First-principles data

We ran r2SCAN on TaScO4 in No. 30 and found that its average volume per atom is 12 Å³/atom.
We ran r2SCAN on zinc-blende BeS in F-43m (-1% biaxial strain in the (111) plane) and found that its average volume per atom is 14 Å³/atom.
When Bi3Ga2In in No. 119 is calculated with PET-OMAD-S (machine-learned potential), the average volume per atom is 34 Å³/atom.
We ran PBEsol on ZnSiN2 in No. 122 (-1% isotropic strain within the (110) plane) and found that its average volume per atom is 10 Å³/atom.
When LaCu2InO4 in P-3m1 (-3% biaxial strain in the (0001) plane) is calculated with HISS+SOC, the average volume per atom is 15 Å³/atom.
When Ta3C2 in No. 127 is calculated with mBEEF, the average volume per atom is 12 Å³/atom.
When LiZrRhSn in F-43m (-0.75% biaxial strain in the (001) plane) is calculated with r2SCAN, the average volume per atom is 17 Å³/atom.
When In2S2Te in No. 71 is calculated with optB88-vdW, the average volume per atom is 28 Å³/atom.